* free-standing (110)-oriented anatase TiO2 film (I41/amd, 12 cation layers thick), each surface carrying 3 added H2O per 25 Å²: r2SCAN+rVV10 (remark: not checked against measurements; these methods wrongly put other TiO2 phases below rutile) formation energy from bulk rutile (P42/mnm) and free H2O molecules at 0 K -207.7 meV per cation, parent-crystal energy referenced to the bulk P42/mnm rutile phase -4.3 meV per cation